DFT results

r2SCAN gives a Ga atom (bonded to 4 O; 3.81 Å from the defect) at interstitial H (charge -1; as H on metal; nearest metals Ga at 1.6 Å, In at 2.9 Å, Zn at 2.9 Å, In at 3.1 Å and Zn at 3.1 Å) in reduced-density amorphous InGaZnO4 (ρ = 4.75 g cm⁻³) (remark: such values missed their lab check; a learned potential made the glass; the structure isn't a minimum in HSE06; usually not the lowest form at this charge; includes a lasting rearrangement of the glass) a quadrupole coupling C_Q of ⁷¹Ga of -17.3 MHz and a field-gradient asymmetry η of 0.88.